{"compound": "wurtzite zinc oxide", "system": "V_Zn center, charge 0, spin 1, about Cs symmetry, nucleus: Zn with 4 O at 1.94 to 2.00 Å, 2.0 Å from the atom with the most spin, mean of 2 alike, the higher in isotropic coupling's size of 2 such", "method": "PBEsol on HSE06 geometries", "remark": "the isotropic part lacks core polarization", "isotropic hyperfine coupling constant of ⁶⁷Zn [MHz]": -7.61, "b(⁶⁷Zn) (hyperfine convention A∥ = a + 2b) [MHz]": -1.04}